First-principles data

N₂VZr (P3m1)
functional: MS0
average DOS within approximately ±0.4 eV of the Fermi level: 0.546 states/eV per atom

CoCu₂Sc₃ (Cmmm), W on the Sc site (8-fold site), doped with 8.33% tungsten
functional: DFT-HSE06
average DOS within approximately ±0.4 eV of the Fermi level: 0.524 states/eV per atom
spin polarization around the Fermi energy: 6.71 %
total spin magnetic moment of the cell: 1.239 Bohr magnetons
maximum local spin moment: 1.724 Bohr magnetons

HfKTe₂ (R3m)
functional: HISS
average DOS within approximately ±0.4 eV of the Fermi level: 0.381 states/eV per atom

V12GeAs3 (Fm-3)
functional: DFT-PBEsol
average DOS within approximately ±0.4 eV of the Fermi level: 0.992 states/eV per atom
formation energy referenced to the Pm-3n phases of V₃Ge and V₃As: -2.342 meV per atom

Ni₆Sb (P4/mmm), neutral antisite Ni on the Sb sublattice, calculated in a cell of 28 atoms
functional: r2SCAN+rVV10
average DOS within approximately ±0.4 eV of the Fermi level: 1.025 states/eV per atom
spin polarization around the Fermi energy: -62.04 %
total spin magnetic moment of the cell: 14.49 Bohr magnetons
maximum local spin moment: 0.904 Bohr magnetons

Ta₃W₅ (Im-3m)
functional: DFT-PBEsol
average DOS within approximately ±0.4 eV of the Fermi level: 0.534 states/eV per atom
polycrystalline shear modulus in the Voigt-Reuss-Hill approximation: 110.0 GPa
modulus of elasticity (Hill average): 291.7 GPa
second-order elastic constant C11: 445.8 GPa
second-order elastic constant C12: 196.2 GPa
second-order elastic constant C44: 101.1 GPa

CoInZnZr (F-43m), neutral C at an interstitial site, calculated in a cell of 32 atoms
functional: HSEsol
average DOS within approximately ±0.4 eV of the Fermi level: 0.340 states/eV per atom
spin polarization around the Fermi energy: -19.79 %
total spin magnetic moment of the cell: 9.821 Bohr magnetons
maximum local spin moment: 1.849 Bohr magnetons

Sr8Sb5Te (I-4), Ca substituting for Sr (site 1 of 2), 1 in 16
functional: TM
average DOS within approximately ±0.4 eV of the Fermi level: 0.577 states/eV per atom

MnV₃ (Pm-3n), neutral Mn vacancy defect, calculated in a cell of 32 atoms
functional: DFT-PBEsol
average DOS within approximately ±0.4 eV of the Fermi level: 1.111 states/eV per atom

monoclinic Te₂V
functional: rev-vdW-DF2
average DOS within approximately ±0.4 eV of the Fermi level: 0.676 states/eV per atom

Ca₂Ir₃Si (R-3m), neutral Si vacancy defect, calculated in a cell of 24 atoms
functional: BLYP
average DOS within approximately ±0.4 eV of the Fermi level: 0.663 states/eV per atom

OSiTi₃ (Cmcm), F on the O site, sublattice concentration 1/6
functional: DFT-HSE06
average DOS within approximately ±0.4 eV of the Fermi level: 0.328 states/eV per atom

Ca₂Ir₃RhSn₄ (P-4m2)
functional: SG4
average DOS within approximately ±0.4 eV of the Fermi level: 0.499 states/eV per atom

Al₂Ir₂NiZnZr₃ (Cm)
functional: DFT-HSE06
average DOS within approximately ±0.4 eV of the Fermi level: 0.449 states/eV per atom

AlNiRuTi (F-43m), neutral antisite Al on the Ni sublattice, calculated in a cell of 32 atoms
functional: mBEEF
average DOS within approximately ±0.4 eV of the Fermi level: 0.644 states/eV per atom

CaGeZn (P31m), neutral antisite Zn on the Ge sublattice (3-fold site), calculated in a cell of 27 atoms
functional: DFT-HSE06
average DOS within approximately ±0.4 eV of the Fermi level: 0.164 states/eV per atom

AsSeTa (Immm)
functional: DFT-PBEsol
average DOS within approximately ±0.4 eV of the Fermi level: 0.539 states/eV per atom

Ca3Sc3ZnS8 (R-3m), neutral S interstitial, 60-atom cell
functional: DFT (LDA)
average DOS within approximately ±0.4 eV of the Fermi level: 0.253 states/eV per atom

Au₃BiInSn (R3), neutral H at an interstitial site, calculated in a cell of 24 atoms
functional: DFT-r2SCAN
average DOS within approximately ±0.4 eV of the Fermi level: 0.380 states/eV per atom

CaZrIr4Si4 (P4/mmm), Bi substituting for Si (site 2 of 2), 1 in 16
functional: rev-vdW-DF2
average DOS within approximately ±0.4 eV of the Fermi level: 0.318 states/eV per atom

InAu2Sb (Pm), neutral Sb vacancy, 32-atom cell
functional: DFT-PBEsol
average DOS within approximately ±0.4 eV of the Fermi level: 0.396 states/eV per atom

Mo₂Se₈VW (Pmm2)
functional: DFT-HSE06
average DOS within approximately ±0.4 eV of the Fermi level: 0.231 states/eV per atom

BaCu2Al3 (Cmcm), Ni substituting for Cu, 1 in 8
functional: DFT-HSE06
average DOS within approximately ±0.4 eV of the Fermi level: 0.248 states/eV per atom

δ-AuSn, Fe on the Au site, sublattice concentration 1/16
functional: DFT-PBEsol
average DOS within approximately ±0.4 eV of the Fermi level: 0.394 states/eV per atom
spin polarization around the Fermi energy: -18.70 %
total spin magnetic moment of the cell: 2.133 Bohr magnetons
maximum local spin moment: 2.077 Bohr magnetons